Simulation summary

Na2PdH2 [I4/mmm], (001) surface / r2SCAN+rVV10 / electron work function: 1.73 eV
Sc6Au5 intermetallic [Immm], (123) surface plane / r2SCAN / electron work function: 3.59 eV
KAg3Au2 intermetallic [P6/mmm], (11-21) surface plane / r2SCAN / electron work function: 3.63 eV
K2Cu3Se3 (potassium copper selenide) [P6_3/mcm], (10-10) surface plane / r2SCAN+rVV10 / electron work function: 3.84 eV
SrCu2Si2 (strontium copper silicide) [I4/mmm], (101) surface plane / r2SCAN / electron work function: 2.30 eV
Pt3In2Se2 (platinum indium selenide) [R-3m], (0001) surface plane / r2SCAN / electron work function: 4.50 eV
MnCr2O6 [P42/mnm], (001) surface / r2SCAN / electron work function: 7.17 eV
Nd3Dy3Pb2C2 (neodymium dysprosium lead carbide) [R-3m], (10-14) surface plane / r2SCAN / electron work function: 2.48 eV
TiNb2 intermetallic [P2_1/m], (211) surface plane / r2SCAN+rVV10 / electron work function: 4.56 eV
Sc2MoB5 (scandium molybdenum boride) [Cmcm], (101) surface plane / r2SCAN / electron work function: 3.86 eV
L10 MnIr(101) slab / r2SCAN / electron work function: 4.90 eV
Sr2Pb intermetallic [P6_3/mmc], (11-23) surface plane / r2SCAN / electron work function: 2.59 eV
Ti5Pb3 [Cmcm], (111) surface / r2SCAN / electron work function: 3.92 eV
Sc4TaN5 (scandium tantalum nitride) [I4/m], (001) surface plane / r2SCAN / electron work function: 2.12 eV
RaNbO3 (radium niobium oxide) [Pm-3m], (310) surface plane / r2SCAN / electron work function: 2.18 eV
YGaAl intermetallic [P6_3/mmc], (10-14) surface plane / r2SCAN / electron work function: 3.65 eV
MnIrSn intermetallic [Cmcm], (010) surface plane / r2SCAN / electron work function: 4.88 eV
Cs6SBr(131) slab [C2/m] / r2SCAN+rVV10 / electron work function: 1.82 eV
La2SbTe3 [P-4m2], (111) surface / r2SCAN+rVV10 / electron work function: 4.16 eV
LiErHg2 intermetallic [Fm-3m], (331) surface plane / r2SCAN / electron work function: 3.49 eV
Zr6N5 (zirconium nitride) [C2/m], (101) surface plane / r2SCAN / electron work function: 2.56 eV
HfTi5Te2 (hafnium titanium telluride) [P-4m2], (111) surface plane / r2SCAN+rVV10 / electron work function: 3.56 eV
Ta6AlSn intermetallic [Pm-3], (211) surface plane / PBEsol / electron work function: 4.07 eV
Sc4AsTe3 [Cmmm], (201) surface / r2SCAN / electron work function: 3.39 eV